DFT results

hexagonal TiMoSSe3 in P-6m2, hexagonal, vanadium on the Ti site, 1 out of 6
functional: r2SCAN+D3(BJ)
lattice parameter a: 3.342 angstrom
lattice parameter c: 25.25 angstrom
average distance from the dopant site to its 6 nearest neighbors: 2.432 angstrom
ΔV/V (per-atom volumes): -0.852 %

hexagonal KCuS in P63/mmc, hexagonal
functional: r2SCAN
lattice parameter a: 3.959 angstrom
lattice parameter c: 9.491 angstrom

Mg3Al2Se6 in R3, Cu substituting for Mg, 1 in 9
functional: r2SCAN
lattice parameter a: 7.125 angstrom
lattice parameter c: 19.58 angstrom
average distance from the dopant site to its 4 nearest neighbors: 2.416 angstrom
ΔV/V (per-atom volumes): -1.168 %

monoclinic In4PSb3 in Cm, monoclinic
functional: r2SCAN
lattice parameter a: 7.833 angstrom
b lattice parameter: 4.525 angstrom
lattice parameter c: 15.03 angstrom
D_calc: 5.417 g/cm³
average nearest-neighbour interatomic distance: 2.729 angstrom
average bond length from In to its 4 closest atoms: 2.774 angstrom

tetragonal Ca2Rh3NiGa4 in P-4m2, tetragonal
functional: r2SCAN
lattice parameter a: 4.147 angstrom
lattice parameter c: 10.23 angstrom

Fe5RhPt2 in I4/mmm, Ni substituting for Rh, 1 in 4
functional: PBEsol
lattice parameter a: 5.242 angstrom
lattice parameter c: 7.337 angstrom
average distance from the dopant site to its 12 nearest neighbors: 2.577 angstrom
ΔV/V (per-atom volumes): -0.820 %

orthorhombic Zr3TaN2 in Cmcm, orthorhombic
functional: r2SCAN
lattice parameter a: 7.682 angstrom
b lattice parameter: 7.393 angstrom
lattice parameter c: 6.487 angstrom

tetragonal diplatinum silicide in I4/mmm, tetragonal, Sb on the Pt site (Sb_{Pt}), 25% Sb-doped
functional: r2SCAN
lattice parameter a: 4.034 angstrom
lattice parameter c: 6.459 angstrom
average distance from the dopant site to its 10 nearest neighbors: 2.880 angstrom
ΔV/V (per-atom volumes): 13.44 %

trigonal Cd2OS in P3m1, trigonal, N on the O site (N_{O}), 11.1% N-doped
functional: r2SCAN
lattice parameter a: 3.827 angstrom
lattice parameter c: 6.437 angstrom
average distance from the dopant site to its 4 nearest neighbors: 2.186 angstrom
ΔV/V (per-atom volumes): -0.354 %

rhombohedral VTiCN in R3m, rhombohedral
functional: r2SCAN
lattice parameter a: 2.968 angstrom
lattice parameter c: 29.04 angstrom

rhombohedral Sr2Al3Sn in R-3m, rhombohedral, Tl on the Al site (Tl_{Al}), 1 out of 12
functional: r2SCAN
lattice parameter a: 5.825 angstrom
lattice parameter c: 15.39 angstrom
average distance from the dopant site to its 6 nearest neighbors: 3.080 angstrom
ΔV/V (per-atom volumes): 1.878 %

monoclinic indium orthovanadate in C2/m, monoclinic, Ta on the vanadium site (Ta_{V}) (site 1 of 2), 1 out of 4
functional: HSE06
lattice parameter a: 10.32 angstrom
b lattice parameter: 9.436 angstrom
lattice parameter c: 7.179 angstrom
average distance from the dopant site to its 4 nearest neighbors: 1.855 angstrom
ΔV/V (per-atom volumes): 1.118 %

orthorhombic ScTiNi in Pnma, orthorhombic
functional: r2SCAN
lattice parameter a: 6.275 angstrom
b lattice parameter: 4.335 angstrom
lattice parameter c: 7.380 angstrom
D_calc: 5.014 g/cm³
average nearest-neighbour interatomic distance: 2.409 angstrom
shortest interatomic distance d_min: 2.335 angstrom

alpha-plumbic oxide in Pbcn, orthorhombic, H on the O site (H_{O}), 1 out of 16
functional: r2SCAN
lattice parameter a: 5.070 angstrom
b lattice parameter: 5.991 angstrom
lattice parameter c: 5.502 angstrom
average distance from the dopant site to its 3 nearest neighbors: 2.296 angstrom
ΔV/V (per-atom volumes): 1.620 %

tetragonal CaAu2In2 in I4/mmm, tetragonal
functional: r2SCAN
lattice parameter a: 4.363 angstrom
lattice parameter c: 12.45 angstrom
D_calc: 9.302 g/cm³
average nearest-neighbour interatomic distance: 2.868 angstrom
shortest interatomic distance d_min: 2.676 angstrom

monoclinic MgRuO4 in P2/c, monoclinic
functional: r2SCAN
lattice parameter a: 4.522 angstrom
b lattice parameter: 5.599 angstrom
lattice parameter c: 5.039 angstrom
D_calc: 4.933 g/cm³
average nearest-neighbour interatomic distance: 1.888 angstrom
lattice parameter β (conventional cell): 92.13 degrees